DFT results

According to optPBE-vdW, ordered Ga0.25Al0.75As0.25P0.5Sb0.25 (Cm, No. 8) has a mean electron effective mass of 0.15 electron masses.
According to r2SCAN+rVV10, PtSnS3Te (P3m1, No. 156) has a lattice constant a of 3.676 Å, a lattice constant c of 11.76 Å, a density of 6.483 g/cm³ and a mean distance to the nearest neighbour of 2.553 Å.
At the HSE06 level, BiCa2ScO6 (R3, No. 146) (shear strain of +2.25% between the [0001] and [11-20] directions) shows a computed band gap of 3.84 eV.
According to HSE06, CuZr2Ge (P4/mmm, No. 123) (remark: without LO-TO splitting) has a highest zone-center phonon frequency of 262 cm⁻¹.
At the PET-OMAD-S (machine-learned potential) level, defect chalcopyrite CdAl2Te4 (I-4) shows a bulk modulus of 29 GPa.
At the r2SCAN+rVV10 level, CsNaMgSe2 (I-4m2) shows a median energy of the optical transitions of 6.361 eV.
At the TASK level, NbIrPb (F-43m) shows a computed smallest direct gap of 1.696 eV.
At the Stillinger-Weber (force field) level, Zn2CdS3 (P3m1, No. 156) (+0.8% (11-20) biaxial strain) shows an energy relative to the unstrained cell of 1.174 meV/atom and a mean in-plane stress, positive in tension of 1.072 GPa.
As measured, unstrained KH (cubic, Fm-3m) has a refractive index of 1.453 (at 589 nm). At the LDA level, CsCl-type KH (Pm-3m, No. 221) ((001) in-plane biaxial strain of +2.4%, no out-of-plane cell relaxation) shows a lowest optical phonon at the zone centre (negative if imaginary) of 435.2 cm⁻¹, a mean electronic relative permittivity of 3.364, a long-wavelength refractive index (mean over directions) of 1.834 and a birefringence (extraordinary less ordinary index) of -0.009.
At the r2SCAN level, Au5Pt (Cmmm, No. 65) (-1.2% (100) biaxial strain) shows a lowest optical phonon at the zone centre (negative if imaginary) of 67.85 cm⁻¹.
According to HSE06, CaPdAg4 (F-43m) has a formation energy of -0.22 eV per atom.
According to r2SCAN, InSb2O4Br (P4/mmm, No. 123) has a mean electron effective mass of 0.26 electron masses.